First-principles data

binary-encounter-Bethe (BEB) theory on Hartree-Fock orbitals with an ωB97M-V threshold predicts that gaseous IrS (name: iridium monosulfide) (remark: not checked against measurements; Hartree-Fock's electronic state may differ from DFT's) has a maximum total electron-impact ionization cross section of 9.71 Å² and an E(σ_max) for electron-impact ionization of 63 eV. optB88-vdW//rev-vdW-DF2 gives scission of surface-bound MoO(C2H4)F3 into surface-bound MoOF3 and C2H4 on Mo(110) (remark: the same calculation in rev-vdW-DF2 missed its lab check) an activation energy from the adsorbed reactant of 0.21 eV.